Computed values

Within r²SCAN+rVV10//rev-vdW-DF2, the reaction SiClI* → SiI* + Cl* on Ni/Si-terminated NiSi(111) (remark: not checked against measurements; the surface itself rearranges; a bond is so stretched that an adsorbate may be little more than its pieces) is found to have a reaction energy (each species adsorbed separately) of -0.81 eV.
Within optB88-vdW//rev-vdW-DF2, the reaction CHCCHCHCHC* → CHCCH* + CHCHC* on Si-terminated IrSi(011) (axes b < a < c) (remark: not checked against measurements) is found to have a reaction energy (each species adsorbed separately) of 0.27 eV.
The reaction HfCl4 → HfCl3* + Cl* at a full inhibitor layer of butylphosphonic acid (bound by BuPO3H2 → PC4H10O3* + ½ H2; 5.7 per nm²) on Ru (0001), bare (1.57 nm² cell) was studied in rev-vdW-DF2//r²SCAN+rVV10 (remark: not checked against measurements; includes a rearrangement of the surface; the inhibitors move aside, over an unknown barrier; the reference layer relaxed to a lower form), where its reaction energy (from the separated reactants to the adsorbed products) equals -0.23 eV.
Within HSE06-D3(BJ)//r²SCAN+rVV10, the reaction O-H* + Si(nPr)(OMe)3 → O-Si(nPr)(OMe)2* + MeOH (Si(nPr)(OMe)3 = trimethoxy(propyl)silane) on methyl-functionalized amorphous SiO2 (model of SiOCH) with 2.8 Si-CH3/nm² and 1.4 OH/nm² (1.45 nm² cell) (remark: not checked against measurements; one patch of a glass that a learned potential made; the slab may have a lower form) is found to have a reaction energy (from the separated reactants to the adsorbed products) of -1.18 eV, a reaction energy (from the separated reactants to the separated products) of -0.85 eV and a desorption energy of the gaseous product of 0.33 eV.
C2H6(ads) → 2 CH3(ads) on TiN(100) with N/Ti termination was studied in rev-vdW-DF2 (remark: not checked against measurements), where its reaction energy (each species adsorbed separately) equals 0.81 eV.
The etch step *WI3 + *I → WI4(g) (the W is an adatom, and takes I from the terrace) on W(110) + 0.9 I nm⁻² (terrace) (1.13 nm² cell) was studied in r²SCAN+rVV10 (remark: not checked against measurements; the initial surface has a lower form), where its reaction energy (to the adsorbed product in its lowest form found) equals 0.35 eV.
the surface reaction CCHCHCHC_ads → CCHCHCC_ads + H_ads on single-crystal Ir(211) was studied in r²SCAN+rVV10//rev-vdW-DF2 (remark: not checked against measurements), where its reaction energy (each species adsorbed separately) equals -0.20 eV.
the reaction BC* → B* + C* on Al/Co-terminated CoAl(110) was studied in optB88-vdW//rev-vdW-DF2 (remark: not checked against measurements), where its reaction energy (each species adsorbed separately) equals -0.48 eV.
the surface dissociation step PH3* + * → PH2* + H* on Al/Ni-terminated NiAl(110) was studied in RPBE//rev-vdW-DF2 (remark: not checked against measurements), where its reaction energy (each species adsorbed separately) equals -0.19 eV.
The reaction SiMe3Cl → SiC3H9* + Cl* (SiMe3Cl = chlorotrimethylsilane) on non-crystalline Al2O3 with 7.2 surface OH groups per square nanometer (1.11 nm² cell) was studied in HSE06-D3(BJ)//r²SCAN+rVV10 (remark: not checked against measurements; one patch of a glass that a learned potential made; the slab has a lower form), where its reaction energy (from the separated reactants to the adsorbed products) equals -1.00 eV.
Within RPBE//rev-vdW-DF2, CH3CNCH3(ads) → CH3NCCH2(ads) + H(ads) on Si-terminated RhSi(011) (MnP type, axes b < a < c) (remark: not checked against measurements) is found to have a reaction energy (each species adsorbed separately) of 0.41 eV.
MoF3* → MoF2* + F* on the Mo/N-terminated β-Mo2N(001) surface was studied in optB88-vdW//rev-vdW-DF2 (remark: this method puts whole depositions too far uphill), where its reaction energy (each species adsorbed separately) equals -0.08 eV.